{"compound": "Ga3Al4P6Sb", "space_group": "No. 160", "system": "neutral vacant P site (site 2 of 6), 42-atom simulation cell", "method": "DFT (r2SCAN)", "calculated energy gap between occupied and unoccupied states [eV]": 0.000}
{"compound": "chalcopyrite CuBSe2", "space_group": "No. 122", "system": "Ir substituting for Cu, 1 out of 8", "method": "hybrid DFT (HSE06)", "calculated energy gap between occupied and unoccupied states [eV]": 0.934}